Simulation summary

La2CdGe3 (lanthanum cadmium germanide) (space group Pnma, #62) was studied in DFT (PBEsol), where its shear modulus equals 40 GPa and its Young's modulus equals 101 GPa.
Within r2SCAN+U+rVV10, BaTmCo4O7 (barium thulium cobalt oxide) (space group P1, #1) is found to have an energy of formation of -2.05 eV/atom.
LiHf2N3 (lithium hafnium nitride) (space group Cmcm, #63) was studied in r2SCAN meta-GGA, where its volume equals 13.4 Å³/atom.
Within a photodiode's simulation (drift-diffusion, with HSE06's gap and AMSET on r2SCAN's bands), CdBeSe2 (cadmium beryllium selenide) (space group Pna21, #33) (remark: for evenly absorbed light, since the calculation absorbs none) is found to have a photodiode bandwidth of 18.65 GHz and a saturation current density of 4619.5 A/cm².
KLaTe2 (space group R-3m) was studied in r2SCAN meta-GGA, where its lattice thermal conductivity along a at 300 K by the Boltzmann equation in r2SCAN equals 3.22 W/(m K), its lattice thermal conductivity along b at 300 K by the Boltzmann equation in r2SCAN equals 3.22 W/(m K), its lattice thermal conductivity along c at 300 K by the Boltzmann equation in r2SCAN equals 1.42 W/(m K), its free path beyond which half of the heat is carried at 300 K by the Boltzmann equation in r2SCAN equals 21.2 nm, its mean lattice thermal conductivity with one isotope of each element at 300 K by the Boltzmann equation in r2SCAN equals 2.66 W/(m K) and its share of the heat-carrying phonons' scattering that is by four-phonon collisions at 300 K by the Boltzmann equation in r2SCAN equals 14.3 %.
Within Boltzmann equation in r2SCAN+rVV10, Ga2SnTe (gallium tin telluride) (space group I-42d, #122) is found to have a share of the lattice thermal conductivity that is tunnelling between modes at 300 K by the Boltzmann equation in r2SCAN of 1.65 %, a ratio of the best direction's lattice thermal conductivity to the worst's at 300 K by the Boltzmann equation in r2SCAN of 1.15, a lattice thermal conductivity in its worst direction at 300 K by the Boltzmann equation in r2SCAN of 8.45 W/(m K), a mean width of the phonons, as a share of their frequency, at 300 K by the Boltzmann equation in r2SCAN of 1.20 % and a mean lattice thermal conductivity at 300 K by the Boltzmann equation in r2SCAN of 9.31 W/(m K).
MgHgF4 (space group P21/c) was studied in DD-r2SCANH with spin-orbit coupling, where its calculated band gap equals 6.64 eV.
Within HSE06 hybrid DFT, Rb2PdP2 (rubidium palladium phosphide) (space group Cmcm, #63) is found to have a calculated least direct gap of 2.09 eV and a calculated band gap with spin-orbit coupling of 1.80 eV.